DFT results

Q: What does r2SCAN give for Th4Cu3AgAs4O4 (space group I-42m)?
A: The theoretical density is 9.671 g/cm³, the mean distance to the closest neighbouring atom is 2.456 angstrom, the a is 5.634 angstrom, the cell length c is 17.20 angstrom, the avg. distance from Cu to its 4 NNs is 2.524 angstrom and the avg. distance from Ag to its 4 NNs is 2.601 angstrom.

Task: estimate the sX-LDA result for a neutral Ba interstitial in Cs2BaSn2Te4 (space group C2/m) (27-atom cell).
Answer: calculated largest eigenvalue gap in the neighborhood of the Fermi level 0.916 eV and calculated energy separation between the highest filled and lowest empty states 0.916 eV

Task: estimate the HISS result for FeSbSe(010) surface (space group P21/c) (film thickness 12.1 Å).
Answer: electron affinity 4.4 eV

Q: What does HSE06 give for CaAlSiH(11-20) surface (space group P3m1) (film thickness 8.2 Å)?
A: The electron affinity is 3.4 eV.